Experiment gives CuBr (F-43m) a formation enthalpy of -104.6 kJ/mol (298 K). We ran MS2 on CuBr (Pa-3) and found that its formation energy per atom is -0.14 eV/atom.

We ran AM05 on LaLuO3 (P3m1) and found that its formation energy per atom is -3.44 eV/atom.

We ran r2SCAN meta-GGA on Ga₂AlMn₂ (Cmmm) (remark: doubtful: it includes the strain energy of another functional's geometry) and found that its formation energy per atom is -0.13 eV/atom.

We ran DFT-LDA on WSiC₂ (P3m1) (remark: doubtful: it includes the strain energy of another functional's geometry) and found that its formation energy per atom is 0.24 eV/atom.

We ran DFT-LDA on Pb₂CdBa (Amm2) (remark: doubtful: it includes the strain energy of another functional's geometry) and found that its formation energy per atom is -0.21 eV/atom.

When Ti₂ZrSr₃O₉ (P4/mmm) is calculated with DFT-LDA (remark: doubtful: it includes the strain energy of another functional's geometry), the formation energy per atom is -3.56 eV/atom.

We ran PBE+U on VAg₃F₈ (Cmcm) and found that its formation energy per atom is -2.08 eV/atom.

When Pt4NiAl3 (P3m1) is calculated with MACE-MPA-0 (machine-learned potential), the formation energy per atom is -0.62 eV/atom.